Computed values

formula, space group, case, functional, harmonic average of the effective mass of holes over crystal directions [m_0], elastic strain energy [meV/atom], τ_shear [GPa]
MgZn2O3, No. 36, "[010], [100] shear strain component = +3%", DFT-LDA, 0.858, 1.327, 1.237